DFT results

Calculations on interstitial O in α-Al2O3 (space group R-3c) (charge +2, spin 1, about C1 symmetry, nucleus: Al with 6 O at 1.77 to 1.94 Å, 1.87 Å from the atom with the most spin) with HSE (remark: a lower, rearranged state exists; the ground state is unsure; the isotropic part lacks core polarization) yield an isotropic ²⁷Al HFCC of -11.0 MHz and a ²⁷Al anisotropic hyperfine constant b (A∥ = a + 2b) of 1.52 MHz.
Calculations on N on Al's site in wurtzite AlN (space group P63mc) (charge +3, spin 1/2, about Cs symmetry, nucleus: Al with 4 N at 1.86 to 1.89 Å, 1.88 Å from the atom with the most spin, mean of 2 alike) with PBEsol on HSE06 geometries (remark: the isotropic part lacks core polarization) yield an isotropic ²⁷Al HFCC of -26.1 MHz and a ²⁷Al anisotropic hyperfine constant b (A∥ = a + 2b) of 1.05 MHz.